Formula, Case, Functional, Remark, Isotropic ¹⁷O hyperfine coupling [MHz], Principal ¹⁷O hyperfine value (smallest in size) [MHz], Principal ¹⁷O hyperfine value (middle in size) [MHz], Principal ¹⁷O hyperfine value (largest in size) [MHz]
amorphous InGaZnO₄, "O atom (neighbours Ga at 1.90 Å (which has 3 O), Ga at 1.94 Å (5 O), Ga at 1.97 Å (4 O); 1.97 Å from the defect) at an O vacancy (charge +1; the missing O was bonded to 2 Ga and 1 Zn; nearest metals Ga at 1.1 Å, Zn at 2.1 Å, Ga at 2.8 Å, Ga at 3.0 Å and Ga at 3.2 Å)", HSE06 on r2SCAN geometries, not checked against measurements; a learned potential made the glass; this form is never the stable one in HSE06, -57.1, -42.8, -43.7, -84.8